Crystal, Space group, Case, Functional, Remark, Result
low-density a-InGaZnO4 (ρ = 5.24 g/cm³), -, "Zn atom (bonded to 4 O; 2.46 Å from the defect) at an O vacancy holding one H (charge -1; as H on metal; the missing O was bonded to 2 In and 1 Zn; nearest metals In at 1.6 Å, In at 1.8 Å, Zn at 2.2 Å, Zn at 2.6 Å and In at 3.4 Å)", r²SCAN, "not checked against measurements; a learned potential made the glass; metals trap two of the electrons, and in HSE06 such forms are almost never as stable as charge +1; without the cell's charged background, about 0.2 eV higher per unit of positive charge; with the core hole its sign may differ", initial-state Zn 1s binding energy relative to the average for zinc in the defect-free film -0.05 eV; initial-state Zn 1s core-level binding energy shift relative to the same atom in the defect-free structure 0.34 eV
gas-phase reaction Se(SiMe3)2 + H2O → Se(SiMe3)(OH) + SiHMe3, -, -, transition-state theory on ωB97M-V//PBE0-D3(BJ), not checked against measurements; the barrier from the reactants' complex may be much higher, log10 k_eff (s⁻¹) per molecule at 100 Pa co-reactant pressure and 200 °C -41.0; log10 k_eff (s⁻¹) per molecule at 100 Pa co-reactant pressure and 300 °C -33.2; log10 k_eff (s⁻¹) per molecule at 100 Pa co-reactant pressure and 400 °C -27.8
the aqueous equilibrium [Sn(OH)4(H2O)2] + C5H8O2 ⇌ [Sn(C5H7O2)(OH)3(H2O)] + 2 H2O, -, "ligand, in any protonation state: acetylacetonate", r²SCAN-D4/SMD//B3LYP-D4 with no outer waters, "not checked against measurements, and ωB97M-V/SMD's mean absolute error on binding constants is 8.1 log units", logarithm of the equilibrium constant (log_10 K) at 25 °C 7.3
amorphous indium gallium oxide with an atomic In:Ga ratio of 3:1, -, "O atom (of a hydroxyl; neighbours In at 2.21 Å (which has 6 O), In at 2.25 Å (6 O), In at 2.41 Å (7 O); H at 0.973 Å; 0.97 Å from the defect) at interstitial H (charge +1; as a hydroxyl; nearest metals In at 2.7 Å, In at 2.8 Å, In at 2.8 Å, Ga at 3.0 Å and In at 3.2 Å)", r²SCAN ΔSCF, "a learned potential made the glass; includes a lasting rearrangement of the glass; without the cell's charged background, about 0.2 eV higher per unit of positive charge", O 1s core-level shift (CLS) from the mean O binding energy in the pristine film 1.45 eV
Si substituting for Mo at the coincidence interface of tetragonal MoSi2(110) with Si-terminated 3C-SiC(111), -, "substituting on the most open Mo site, one antisite atom per 0.71 nm², matched at 4:9 surface cells, rotated by 0.1°, SiC strained by -2% and -2.3%", r²SCAN, "not checked against measurements; an idealized interface, with no sites tried inside the SiC", energy of the segregated solute minus that of the solute on a substitutional site in bulk MoSi2 -3.78 eV
the gas-phase dissociative ionization e⁻ + FeI3 → FeI2 + I⁺ + 2 e⁻, -, -, ωB97M-V//ωB97X-D3(BJ), "not checked against measurements; unsure, as CCSD(T) disagrees; includes a large, rough spin-orbit shift", thermodynamic energy threshold E_thr at 0 K 11.21 eV
NiAl, No. 221, "antiphase boundary on (110), with a shift of 1/2[1-11], after sliding sideways from the ideal structure, under 2% compressive biaxial strain in the plane", PBEsol on r²SCAN geometries, the same calculation in r2SCAN missed its lab check, fault energy per unit area 526 mJ/m²
clean Mo(110), -, "Mo(CO)6 adsorbed on a full inhibitor layer of 1,3-dimethylimidazol-2-ylidene (bound by IMe → C5H7N2* + ½ H2; 2.6 per nm²), less one molecule per cell,, 1.54 nm² cell", transition-state theory on optB88-vdW//r²SCAN+rVV10, not checked against measurements; with estimated vibrations, "150 °C rate constant for desorption as the intact molecule, as log10(k/s⁻¹) 10.6; 250 °C rate constant for desorption as the intact molecule, as log10(k/s⁻¹) 12.5"